| crystal | symmetry | system | method | remark | result |
|---|---|---|---|---|---|
| InGaS2 | P3m1 | sheet, 4 layers | r2SCAN meta-GGA | doubtful | ionization potential (IP) 6.53 eV |
| Rb₂LiRhCl₆ | P-3m1 | (10-10) surface plane, 17.9 Å thick layer | DFT (PBEsol) | - | ionization potential (IP) 5.18 eV |
| TiNbCo₄ | F-43m | neutral V_{Ti} center, calculated in a cell of 24 atoms | DFT (PBEsol) | - | average outward movement of the atoms coordinating the defect site -0.042 Å; greatest distance moved by any host atom 0.243 Å |
| Cd4Te3S | P-43m | - | DFT (PBEsol) | - | volume per atom 31.3 A^3/atom |
| NiAs2 | Fm-3m | - | DFT-LDA | without LO-TO splitting | highest-frequency Γ mode without LO–TO splitting 177 1/cm |
| H4MnO2BrCl | Cm | - | DFT-LDA | doubtful: it includes the strain energy of another functional's geometry | E_f -1.13 eV per atom |
| L10 PtMn | - | - | r2SCAN meta-GGA | not the ground state; doubtful: two programs disagree under PBEsol | E_f -0.69 eV per atom |
| ScV₄N₅ | P4/mmm | neutral v_{N} center (4-fold site), 30-atom supercell, referenced to the pure elements | PET-OMat-S (machine-learned potential) | - | energy of formation 3.68 eV |
| Ni₂CuZn | Fm-3m | - | DFT (PBEsol) | - | a-axis lattice constant 5.618 Å; mass density 9.225 g/cm³; average nearest-neighbor distance 2.433 Å; separation of the closest pair of atoms 2.433 Å |
| PdGa5 | I4/mcm | neutral Ga vacancy (10-fold site), 48-atom cell | r2SCAN meta-GGA | - | density of states N(E) averaged over approximately E_F ± 0.4 eV 0.268 states/eV per atom |
| α-PbF2 | Pnma | (010) surface, 7.7 Å film | DFT (PBE) | - | CBM depth below vacuum 2.39 eV |
| CSi₅ | P-6m2 | P_{Si} center (site 5 of 5), substituted fraction x = 1/30 | DFT (PBEsol) | - | ΔE_sub -0.35 eV |
| zinc-blende AlAs | F-43m | (110) surface, 10.1 Å film | DFT (PBEsol) | doubtful: it includes the strain energy of another functional's geometry | E_surf 0.82 J/m^2 |
| SnPtS₂Se₂ | Pm | nanosheet, 3L | DFT-LDA | - | electron effective mass m* 0.87 mₑ |
| ordered ZnS₀.₆Se₀.₂Te₀.₂ | Cm | neutral Se_{S} center (site 3 of 3), 30-atom supercell, referenced to the pure elements | DFT (PBE) | - | energy of formation 0.13 eV |
| ordered W₀.₅Mo₀.₅S₂ | Cm | - | PET-MAD-S 1.6+D3(BJ) (machine-learned potential) | - | E_f -1.04 eV per atom |
| TaNbCP | P-6m2 | - | PET-OMat-S (machine-learned potential) | - | energy of mixing ΔE_mix (reference states: TaNbC₂ and TaNbP₂, both in space group P-6m2) 335.6 meV atom⁻¹ |
| L12 PdNi₃ | Pm-3m | (111) surface plane, 6.3 Å thick layer | AM05 | - | magnetic moment 0.64 μB/atom |
| ordered Si₀.₅Ge₀.₂₅Sn₀.₂₅ | P-4m2 | As_{Ge} center, substituted fraction x = 1/8 | PET-OMAD-S (machine-learned potential) | - | ΔE_sub 0.40 eV |
| InGa₂As₂Sb | P3m1 | neutral Sb_{In} center, calculated in a cell of 24 atoms | DFT (PBEsol) | - | average outward movement of the atoms coordinating the defect site 0.116 Å; greatest distance moved by any host atom 0.160 Å |
| platinum disulphide | P-3m1 | nanosheet, 4L | PBE+D3(BJ) | - | cleavage energy 0.62 J/m^2 |
| Ba2LaCu2TlO7 | Pmm2 | neutral O vacancy (site 1 of 4), 26-atom cell, from the pure elements | MACE-MPA-0 (machine-learned potential) | - | energy of formation 2.72 eV |
| ordered Ge₀.₇₅Si₀.₂₅ | C2/m | - | r2SCAN meta-GGA | - | volume per atom 22.1 A^3/atom |
| ordered Cd₀.₅Zn₀.₅S | R3m | neutral V_{Cd} center, calculated in a cell of 28 atoms | DFT-LDA | doubtful | total spin moment per cell 0.467 μB; maximum site-projected spin moment 0.093 μB |